Calculated properties

## Ag$_{2}$PdBr$_{8}$ (silver palladium bromide) (C2/m)
r²SCAN+rVV10 shifted to the HSE06 gap results
calculated E$_{onset}$ − E$_{g}$: 0.20 eV
photon energy hν at the 10 per micron onset of direct absorption: 2.15 eV
absorption coefficient at 589 nm from direct transitions: 7.3 per μm
ideal PCE at 0.5 μm absorber thickness (direct transitions only): 26.4 %

## Cs3RbPo2 (P-4m2)
r²SCAN+rVV10 shifted to the HSE06 gap results
calculated E$_{onset}$ − E$_{g}$: 0.45 eV
photon energy hν at the 10 per micron onset of direct absorption: 3.14 eV
absorption coefficient at 589 nm from direct transitions: 0.00 per μm
ideal PCE at 0.5 μm absorber thickness (direct transitions only): 9.3 %

## CsLaSe$_{4}$ (cesium lanthanum selenide) (P4/nbm)
r²SCAN+rVV10 shifted to the HSE06 gap results
calculated E$_{onset}$ − E$_{g}$: 0.79 eV
photon energy hν at the 10 per micron onset of direct absorption: 2.84 eV
absorption coefficient at 589 nm from direct transitions: 0.00 per μm
ideal PCE at 0.5 μm absorber thickness (direct transitions only): 9.1 %

## TlMnIn$_{2}$O$_{6}$ (thallium manganese indium oxide) (P1)
r²SCAN+U shifted to the HSE06 gap results
calculated E$_{onset}$ − E$_{g}$: 0.86 eV
photon energy hν at the 10 per micron onset of direct absorption: 2.59 eV
absorption coefficient at 589 nm from direct transitions: 0.45 per μm
ideal PCE at 0.5 μm absorber thickness (direct transitions only): 14.2 %

## Tl$_{3}$SbS$_{3}$ (R3m)
r²SCAN shifted to the HSE06 gap with spin–orbit coupling results
calculated E$_{onset}$ − E$_{g}$: 0.20 eV
photon energy hν at the 10 per micron onset of direct absorption: 2.29 eV
absorption coefficient at 589 nm from direct transitions: 8.3 per μm
ideal PCE at 0.5 μm absorber thickness (direct transitions only): 22.6 %

## FeIn$_{2}$SnO$_{6}$ (iron indium tin oxide) (P1)
r²SCAN+U shifted to the HSE06 gap results
calculated E$_{onset}$ − E$_{g}$: 2.09 eV
photon energy hν at the 10 per micron onset of direct absorption: 3.85 eV
absorption coefficient at 589 nm from direct transitions: 0.35 per μm
ideal PCE at 0.5 μm absorber thickness (direct transitions only): 5.9 %

## TlCuTcBr$_{6}$ (thallium copper technetium bromide) (P312)
r²SCAN+rVV10 shifted to the HSE06 gap results
calculated E$_{onset}$ − E$_{g}$: 0.05 eV
photon energy hν at the 10 per micron onset of direct absorption: 1.28 eV
absorption coefficient at 589 nm from direct transitions: 3.4 per μm
ideal PCE at 0.5 μm absorber thickness (direct transitions only): 27.5 %

## Mg$_{3}$As$_{2}$ (magnesium arsenide) (P4$_{2}$/nmc)
r²SCAN shifted to the HSE06 gap results
calculated E$_{onset}$ − E$_{g}$: 0.34 eV
photon energy hν at the 10 per micron onset of direct absorption: 3.21 eV
absorption coefficient at 589 nm from direct transitions: 0.30 per μm
ideal PCE at 0.5 μm absorber thickness (direct transitions only): 15.8 %

## Sr4MnN4 (Pnma)
r²SCAN shifted to the HSE06 gap results
calculated E$_{onset}$ − E$_{g}$: 0.00 eV
photon energy hν at the 10 per micron onset of direct absorption: 2.93 eV
absorption coefficient at 589 nm from direct transitions: 0.52 per μm
ideal PCE at 0.5 μm absorber thickness (direct transitions only): 21.3 %

## KTcCl$_{5}$ (potassium technetium chloride) (P$\bar{1}$)
r²SCAN+rVV10 shifted to the HSE06 gap results
calculated E$_{onset}$ − E$_{g}$: 0.62 eV
photon energy hν at the 10 per micron onset of direct absorption: 3.24 eV
absorption coefficient at 589 nm from direct transitions: 0.00 per μm
ideal PCE at 0.5 μm absorber thickness (direct transitions only): 6.0 %

## orthorhombic Eu2ThH8 (Immm, #71)
r²SCAN shifted to the HSE06 gap results
calculated E$_{onset}$ − E$_{g}$: 0.32 eV
photon energy hν at the 10 per micron onset of direct absorption: 1.41 eV
absorption coefficient at 589 nm from direct transitions: 18 per μm
ideal PCE at 0.5 μm absorber thickness (direct transitions only): 22.0 %

## Li10AuN3 (P-6m2)
r²SCAN shifted to the HSE06 gap results
calculated E$_{onset}$ − E$_{g}$: 0.27 eV
photon energy hν at the 10 per micron onset of direct absorption: 1.43 eV
absorption coefficient at 589 nm from direct transitions: 21 per μm
ideal PCE at 0.5 μm absorber thickness (direct transitions only): 22.5 %